Simulation summary

When Ga replacing Cd (site 2 of 3) in Cd$_3$MgTe$_4$ (R3m) (site fraction 1/12) is calculated with GGA-PBEsol (remark: doubtful), the total magnetic moment per cell is 0.258 μ_B and the maximum local spin moment is 0.052 μ_B.